{"compound": "orthorhombic ordered Sn0.5Ge0.5O2", "space_group": "Cmmm, No. 65", "system": "+3% axial strain in the [001] direction", "method": "PBEsol", "maximum distance from Sn to its first-shell neighbors [Å]": 2.060, "average lateral strain [%]": -1.015}
{"compound": "Ba3Ti2SnO9", "space_group": "Pmm2", "system": "+4.5% uniaxial strain along [010]", "method": "PBEsol", "maximum distance from Sn to its first-shell neighbors [Å]": 2.203, "average lateral strain [%]": -1.212}
{"compound": "monoclinic PtP2SnSe6", "space_group": "C2, No. 5", "system": "-0.5% axial strain in the [001] direction", "method": "rev-vdW-DF2", "maximum distance from Sn to its first-shell neighbors [Å]": 3.270, "average lateral strain [%]": 0.076}
{"compound": "orthorhombic Ca2SnO4", "space_group": "Pbam, No. 55", "method": "PBE", "maximum distance from Sn to its first-shell neighbors [Å]": 2.172}